{"compound": "GeMg3Rh3", "space_group": "R-3m", "method": "r2SCAN meta-GGA", "11 component of the elastic stiffness tensor in Voigt notation [GPa]": 233, "12 component of the elastic stiffness tensor in Voigt notation [GPa]": 86.8, "13 component of the elastic stiffness tensor in Voigt notation [GPa]": 76.9, "33 component of the elastic stiffness tensor in Voigt notation [GPa]": 189, "44 component of the elastic stiffness tensor in Voigt notation [GPa]": 67.1, "14 component of the elastic stiffness tensor in Voigt notation [GPa]": -0.5}
{"compound": "AgRhSr2", "space_group": "Amm2", "method": "r2SCAN meta-GGA", "11 component of the elastic stiffness tensor in Voigt notation [GPa]": 60.1, "12 component of the elastic stiffness tensor in Voigt notation [GPa]": 24.3, "13 component of the elastic stiffness tensor in Voigt notation [GPa]": 31.7, "22 component of the elastic stiffness tensor in Voigt notation [GPa]": 56.8, "23 component of the elastic stiffness tensor in Voigt notation [GPa]": 26.7, "33 component of the elastic stiffness tensor in Voigt notation [GPa]": 57.0}
{"compound": "AuNbZr2", "space_group": "P4/mmm", "method": "r2SCAN meta-GGA", "11 component of the elastic stiffness tensor in Voigt notation [GPa]": 169, "12 component of the elastic stiffness tensor in Voigt notation [GPa]": 136, "13 component of the elastic stiffness tensor in Voigt notation [GPa]": 108, "33 component of the elastic stiffness tensor in Voigt notation [GPa]": 161, "44 component of the elastic stiffness tensor in Voigt notation [GPa]": 59.0, "66 component of the elastic stiffness tensor in Voigt notation [GPa]": 45.4}
{"compound": "AlSrZn11", "space_group": "C2/m", "method": "r2SCAN meta-GGA", "44 component of the elastic stiffness tensor in Voigt notation [GPa]": 73.5, "55 component of the elastic stiffness tensor in Voigt notation [GPa]": 56.0, "66 component of the elastic stiffness tensor in Voigt notation [GPa]": 56.2, "15 component of the elastic stiffness tensor in Voigt notation [GPa]": -1.0, "25 component of the elastic stiffness tensor in Voigt notation [GPa]": -0.3, "35 component of the elastic stiffness tensor in Voigt notation [GPa]": 0.2}
{"compound": "As2GaKO7", "space_group": "P-1", "method": "r2SCAN meta-GGA", "24 component of the elastic stiffness tensor in Voigt notation [GPa]": 16.8, "25 component of the elastic stiffness tensor in Voigt notation [GPa]": -2.3, "26 component of the elastic stiffness tensor in Voigt notation [GPa]": -19.0, "34 component of the elastic stiffness tensor in Voigt notation [GPa]": 12.4, "35 component of the elastic stiffness tensor in Voigt notation [GPa]": -11.0, "36 component of the elastic stiffness tensor in Voigt notation [GPa]": -9.7}
{"compound": "Sc4IrZn2Al", "space_group": "R-3m", "method": "r2SCAN meta-GGA", "11 component of the elastic stiffness tensor in Voigt notation [GPa]": 176, "12 component of the elastic stiffness tensor in Voigt notation [GPa]": 73.6, "13 component of the elastic stiffness tensor in Voigt notation [GPa]": 44.2, "33 component of the elastic stiffness tensor in Voigt notation [GPa]": 221, "44 component of the elastic stiffness tensor in Voigt notation [GPa]": 47.2, "14 component of the elastic stiffness tensor in Voigt notation [GPa]": -21.9}
{"compound": "Bi2LaS6Sr", "space_group": "P21/c", "method": "r2SCAN+rVV10", "46 component of the elastic stiffness tensor in Voigt notation [GPa]": 0.7}
{"compound": "BaIn5Ir2", "space_group": "Immm", "method": "r2SCAN meta-GGA", "11 component of the elastic stiffness tensor in Voigt notation [GPa]": 84.8, "12 component of the elastic stiffness tensor in Voigt notation [GPa]": 56.1, "13 component of the elastic stiffness tensor in Voigt notation [GPa]": 32.9, "22 component of the elastic stiffness tensor in Voigt notation [GPa]": 122, "23 component of the elastic stiffness tensor in Voigt notation [GPa]": 58.8, "33 component of the elastic stiffness tensor in Voigt notation [GPa]": 85.1}
{"compound": "HfPtAl5", "space_group": "P4/mmm", "method": "r2SCAN meta-GGA", "11 component of the elastic stiffness tensor in Voigt notation [GPa]": 236, "12 component of the elastic stiffness tensor in Voigt notation [GPa]": 46.3, "13 component of the elastic stiffness tensor in Voigt notation [GPa]": 85.6, "33 component of the elastic stiffness tensor in Voigt notation [GPa]": 215, "44 component of the elastic stiffness tensor in Voigt notation [GPa]": 59.3, "66 component of the elastic stiffness tensor in Voigt notation [GPa]": 55.0}
{"compound": "SrCa4S5", "space_group": "C2/m", "method": "r2SCAN meta-GGA", "44 component of the elastic stiffness tensor in Voigt notation [GPa]": 37.6, "55 component of the elastic stiffness tensor in Voigt notation [GPa]": 43.1, "66 component of the elastic stiffness tensor in Voigt notation [GPa]": 50.4, "15 component of the elastic stiffness tensor in Voigt notation [GPa]": -3.8, "25 component of the elastic stiffness tensor in Voigt notation [GPa]": -7.8, "35 component of the elastic stiffness tensor in Voigt notation [GPa]": 11.2}
{"compound": "AuBaTe3Y", "space_group": "P21/m", "method": "r2SCAN+rVV10", "46 component of the elastic stiffness tensor in Voigt notation [GPa]": -0.4}
{"compound": "CsO6UV", "space_group": "P21/c", "method": "r2SCAN meta-GGA", "46 component of the elastic stiffness tensor in Voigt notation [GPa]": -4.7}
{"compound": "La4Bi2N2Se", "space_group": "C2/m", "method": "r2SCAN+rVV10", "44 component of the elastic stiffness tensor in Voigt notation [GPa]": 39.1, "55 component of the elastic stiffness tensor in Voigt notation [GPa]": 10.8, "66 component of the elastic stiffness tensor in Voigt notation [GPa]": 33.3, "15 component of the elastic stiffness tensor in Voigt notation [GPa]": 12.8, "25 component of the elastic stiffness tensor in Voigt notation [GPa]": 5.6, "35 component of the elastic stiffness tensor in Voigt notation [GPa]": 5.2}
{"compound": "In5La9Ru4", "space_group": "I4/mmm", "method": "r2SCAN meta-GGA", "11 component of the elastic stiffness tensor in Voigt notation [GPa]": 85.0, "12 component of the elastic stiffness tensor in Voigt notation [GPa]": 33.5, "13 component of the elastic stiffness tensor in Voigt notation [GPa]": 30.8, "33 component of the elastic stiffness tensor in Voigt notation [GPa]": 137, "44 component of the elastic stiffness tensor in Voigt notation [GPa]": 22.5, "66 component of the elastic stiffness tensor in Voigt notation [GPa]": 10.0}
{"compound": "NbSe2Sn", "space_group": "P-6m2", "method": "r2SCAN meta-GGA", "11 component of the elastic stiffness tensor in Voigt notation [GPa]": 126, "12 component of the elastic stiffness tensor in Voigt notation [GPa]": 40.5, "13 component of the elastic stiffness tensor in Voigt notation [GPa]": 21.6, "33 component of the elastic stiffness tensor in Voigt notation [GPa]": 164, "44 component of the elastic stiffness tensor in Voigt notation [GPa]": 9.6}
{"compound": "Ba2Se4Si", "space_group": "P21/m", "method": "r2SCAN+rVV10", "46 component of the elastic stiffness tensor in Voigt notation [GPa]": -2.7}